Simulation summary

Calculations on a (11-20)-cut slab of CaAuAs (with a thickness of about 11 Å, orientation given in the ordered crystal's own axes) with rev-vdW-DF2 yield an electronic density of states near the Fermi level (within about 0.2 eV) of 0.313 states/eV per atom.
Calculations on a Zr dopant on a vanadium site (Zr_V) (next to 4 Al, 1 Mn and 9 V) in tetragonal V4MnAl (P4/mmm) (substituted fraction x = 1/16) with r2SCAN yield a substitution energy of 0.55 eV.
Calculations on a neutral Ga-on-Mg antisite (GaMg) in cubic MgLaCuGa (F-43m) (32-site supercell) with HSE06 yield an electronic density of states near the Fermi level (within about 0.4 eV) of 0.373 states/eV per atom.
Calculations on YV2Al4 (I4/mmm) with PET-OMat-S (machine-learned potential) yield a volume per atom of 16.9 Å³/atom.
Calculations on a neutral Mo-on-Rh antisite (MoRh) in orthorhombic WMoRuRh (Pmmm) (32-site supercell) with r2SCAN yield an electronic density of states near the Fermi level (within about 0.4 eV) of 0.782 states/eV per atom.
Calculations on a Sb dopant on a Te site (SbTe) in monoclinic KTeOF3 (P21) (substituted fraction x = 1/4) with TASK yield a net spin magnetization integrated over the cell of 1 Bohr magnetons and a max. atomic spin moment m_s of 0.332 Bohr magnetons.
Calculations on a neutral vacancy on the Ta sublattice (VTa) (site 2 of 2) in monoclinic Ta2Nb4C3 (Cm) (relative to the pure elements, supercell of 27 atoms) with mBEEF (remark: doubtful: it includes the strain energy of another functional's geometry) yield a formation energy E_f of 4.89 eV.
With HSE06, we obtain for a (110)-cut slab of AgIn5 (thickness of about 9 Å, with substitution of the outermost In by Cd) (remark: doubtful) an electronic density of states near the Fermi level (within about 0.2 eV) of 0.341 states/eV per atom.
With PBEsol, we obtain for triclinic Mn3Fe6Co4Ni2 (P-1) (remark: doubtful) a mean Ni–neighbor distance (12 nearest neighbors) of 2.448 Å.
With PBEsol, we obtain for a Li dopant on a Ni site (LiNi) in tetragonal spinel NiCr2O4 (substituted fraction x = 1/4) (remark: doubtful) a substitution energy of -3.29 eV.
With r2SCAN, we obtain for trigonal Sr2PtSn6(10-10) surface (P-3m1) (slab thickness = 11.6 Å) a surface energy γ of 0.41 J/m².
With r2SCAN, we obtain for a neutral In vacancy in a sheet of InCrS3 (20-atom cell, from the pure elements) (remark: doubtful) a formation energy E_f of 4.18 eV.
Calculations on tetragonal HfTaNb2Ni4Si8 (I4mm) with HSE06 yield a calculated band gap of 0.00 eV.
With HSE06, we obtain for rhombohedral InAl4N2P3(11-20) surface (R3m) (slab thickness = 3.6 Å) a valence band maximum below the vacuum level of 6.15 eV.
Calculations on the (110) surface of Co5GeSi4 (P4/m) (9.1 Å film) with PBEsol yield a work function φ of 4.71 eV.
With r2SCAN, we obtain for a neutral Ti vacancy (8-fold site) in Ti3TaRu2 (P4/mmm) (24-atom cell, from the pure elements) a formation energy E_f of 4.19 eV.
With r2SCAN+rVV10, we obtain for a two-dimensional crystal of hexagonal MoTe2 (P-6m2) (2 layers thick) (remark: doubtful) an average electron effective mass of 0.53 m_0.
With HSE06, we obtain for a two-dimensional crystal of trigonal CoCl3 (P-31m) (2 layers thick) a valence band maximum below the vacuum level of 8.29 eV.
With PBEsol, we obtain for Ni substituting for Ge in Hf2Ge (I4/mcm) (1 in 8) an electronic density of states near the Fermi level (within about 0.4 eV) of 0.675 states/eV per atom.
With PBEsol, we obtain for a neutral vacancy on the Ir sublattice (VIr) (next to 12 Ir) in cubic NbIr7 (Fm-3m) (supercell size: 32 atoms, chemical potential limit: Ir-rich) (remark: doubtful) a formation energy E_f of 2.21 eV.
With r2SCAN, we obtain for a Ge dopant on an In site (GeIn) in orthorhombic InAl4Te7 (Pmn21) (substituted fraction x = 1/4) a lattice parameter a of 17.14 Å, a cell parameter along the b axis of 7.086 Å, a c-axis length of 6.952 Å, a ⟨d_NN⟩ (dopant site, 7-fold coordination) of 3.589 Å and a relative change in volume per atom of -0.704 %.
Calculations on a neutral Sr-on-Ca antisite (SrCa) (next to 3 Ca, 1 Sr and 12 Zn) in trigonal SrCa3Zn8 (P3m1) (relative to the pure elements, supercell of 36 atoms) with HSE06 (remark: doubtful: it includes the strain energy of another functional's geometry) yield a formation energy E_f of 0.42 eV.
With vdW-DF2, we obtain for a neutral vacancy on the Rh sublattice (VRh) in monoclinic RhNi3Ge4 (Pm) (32-site supercell) an electronic density of states near the Fermi level (within about 0.4 eV) of 0.346 states/eV per atom.
With LDA, we obtain for a neutral vacancy on the Sc sublattice (VSc) in a sheet of ScTe3 (32-site supercell) (remark: doubtful) a work function φ of 4.98 eV.